Simulation summary

Ba2CoPO6 (Fm-3m, cubic); PBEsol; lowest q = 0 optical phonon frequency ν_opt (minus sign if imaginary) 110.0 1/cm
intermetallic Mg5Zn (Amm2, orthorhombic), +1% biaxial strain in the (100) plane; PET-OMAD-S (machine-learned potential); cell volume per atom 20.9 Å^3/atom